gas-phase bond fission of ZrHCl yielding ZrH + Cl / CCSD(T)//ωB97X-D3(BJ) (remark: not checked against measurements; a ground state's spin is unsure) / bond dissociation energy D_0: 5.30 eV
α-cristobalite SiO2(101) with 4.9 single silanols per nm², ordered monolayer of the silanetriol C10H7F17O3Si (O-H* + R-Si(OH)3 → O-Si(OH)2R* + H2O, R = 1H,1H,2H,2H-perfluorodecyl), 2.45 molecules per nm², 1 per cell / r2SCAN+rVV10 on rev-vdW-DF2 geometries (remark: not checked against measurements; the silanes aren't cross-linked) / per-molecule reaction energy ΔEr (from the uncoated surface and gaseous reactant, ΔEr < 0 favorable): -1.50 eV
zincblende AlAs (F4̄3m), Zn at the Al position (ZnAl), 1×10²⁰ cm⁻³ of defects in the -1 charge state, neglecting phonon-carrier scattering / HSE06 (partly with r2SCAN force constants) + T-matrix and Boltzmann transport (remark: the same calculation in r2SCAN missed its lab check on dopants that give free carriers; the defect's scattering is probably a little low) / phonon thermal conductivity kph at 300 K for a Casimir length of 20 nm: 7.60 W/(m·K) / phonon thermal conductivity kph at 300 K for a Casimir length of 100 nm: 17.0 W/(m·K) / phonon thermal conductivity kph at 300 K for a Casimir length of 1000 nm: 32.8 W/(m·K)
unsupported 8-cation-layer (101) slab cleaved from ferroelectric o-ZrO₂ (Pca21), Ps along c, 2 × (F⁻ adsorbed on the + face, F replacing O on the − face) per cell of area 37 Å² / one-shot HSE06 on r2SCAN+rVV10 orbitals and geometries (remark: not checked against measurements; the k-mesh can miss a band edge) / electron affinity E_vac − EC (bulk EC, surface with positive bound polarization charge): 2.81 eV / electron affinity E_vac − EC (bulk EC, surface with negative bound polarization charge): 1.04 eV
a single Ir adatom on graphene, unreacted with the surface / rev-vdW-DF2 (remark: the same calculation in r2SCAN+rVV10 missed its lab check) / single-atom adsorption strength relative to the gas-phase atom (higher = more strongly bound): 1.52 eV
elementary step CHCHCHCHC* + * → CCHCHCHC* + H* on Co(0001) / RPBE//rev-vdW-DF2 / activation energy from the adsorbed reactant: 0.25 eV
Si(001)-2×1 with adsorbed H on all spectator sites, band of the Ge-Si stretch of SiH3 bonded to Ge (one mode per cell) at the reacting site after the step SiH3CH3(g) → SiH3* + CH3* (at the two atoms of one dimer (bare Ge and bare Ge)), in-plane cell area of 2.4 nm² / PBEsol (remark: the product may have lower forms) / ω_harm: 342 1/cm
SiTa₂ (I4/mcm), Ta_Si-V_Si pair / r2SCAN + transition-state theory with r2SCAN vibrations (remark: this method missed its lab check on diffusion in compounds) / log10 of the defect diffusion coefficient along the c axis in cm²/s at 300 °C: -22.8
neutral Ne atom interacting with a neutral Sc atom in vacuum, pair energy minus the sum of the isolated-atom energies, lowest state found / scalar-relativistic LDA (remark: not checked against measurements) / interaction energy ΔE_int at 1.5 Å: 4.713 eV / interaction energy ΔE_int at 1.6 Å: 2.846 eV / interaction energy ΔE_int at 1.8 Å: 1.036 eV / interaction energy ΔE_int at 2 Å: 0.424 eV / interaction energy ΔE_int at 2.2 Å: 0.186 eV / interaction energy ΔE_int at 2.4 Å: 0.093 eV
α-AlF3(01-12) with one added AlF3 unit, ligand transfer F* + HBr → Br* + HF, which hands Br to the added Al atom (originally bonded to 5 F), 1.92 nm² cell / r2SCAN+rVV10 / length of the newly formed Br-Al bond in the product: 2.22 Å
amorphous InGaZnO4, O atom (neighbours Ga at 1.90 Å (which has 4 O), In at 2.24 Å (5 O), In at 2.25 Å (6 O), In at 2.37 Å (5 O)), defect-free, quenched sample 3, 1 eV broadening, energy scale calibrated to ZnO's measured peak / LAK with a full core hole on r2SCAN geometries (remark: not checked against measurements; a learned potential made the glass) / σ_peak (O K-edge absorption, 1st of 3 peaks): 1.07 Mb / σ_abs at O K-edge peak 2 of 3: 0.77 Mb / peak absorption cross section σ_peak at the oxygen K edge (3rd peak out of 3): 0.32 Mb
ordered Hf₀.₅Zr₀.₅O₂ (Pc), F at the O position (FO), polar orthorhombic phase, Hf and Zr in alternate (001) planes, charge 0, spin 1/2, on the O site with 1 Hf and 2 Zr at a mean 2.11 Å, about C1 symmetry, nucleus: Hf with 7 O at 2.04 to 2.27 Å, 3.49 Å from the atom with the most spin / DD-PBE0 on HSE06 geometries / local spin population from Voronoi analysis: 0.006 electrons
HNMe2 adsorbed on amorphous Al2O3 with 7.2 F per nm², not dissociated, surface concentration 0.90E14 cm-2 / r2SCAN+rVV10 (remark: one small patch, and a learned potential made the glass; the surface is metastable, as it has a lower form) / surface deformation energy: 0.59 eV / molecular deformation energy on adsorption: 0.06 eV / E_int between the deformed adsorbate and surface: -2.71 eV / non-local van der Waals contribution to the adsorption energy: -0.24 eV
a-In-Zn-O (cation ratio In:Zn = 1:2), O atom (neighbours Zn at 2.09 Å (which has 4 O), In at 2.12 Å (5 O), Zn at 2.12 Å (4 O), In at 2.14 Å (6 O); 2.45 Å from the defect) at an O vacancy holding one H (charge +1; as H on metal; the missing O was bonded to 1 In and 2 Zn; nearest metals Zn at 1.9 Å, In at 2.0 Å, Zn at 2.0 Å, In at 3.2 Å and Zn at 3.3 Å) / LAK ΔSCF on r2SCAN geometries (remark: not checked against measurements; a learned potential made the glass; without the cell's charged background, about 0.2 eV higher per unit of positive charge) / O 1s XPS binding energy shift vs. the mean over O atoms in the defect-free film: 0.25 eV
reaction of [CrO₂(OH)₂] with HF in water to give [CrO₂F(OH)] and H₂O / DLPNO-CCSD(T)/CBS//B3LYP-D4 plus ωB97M-V/SMD solvation with no outer waters (remark: not checked against measurements, and ωB97M-V/SMD's mean absolute error on binding constants is 8.1 log units; a large T1 diagnostic) / logarithm of the equilibrium constant (log_10 K) at 25 °C: 1.0
adsorbed Rh(CH₂CHCH₂)(CO)₂ on the Si-terminated (011) surface of MnP-type RhSi (axis convention b < a < c) / r2SCAN+rVV10//rev-vdW-DF2 (remark: the same calculation in rev-vdW-DF2 missed its lab check on binding energies) / harmonic free energy of adsorption at 10 Pa and 200 °C: -1.61 eV / harmonic free energy of adsorption at 10 Pa and 300 °C: -1.30 eV / harmonic free energy of adsorption at 10 Pa and 400 °C: -0.99 eV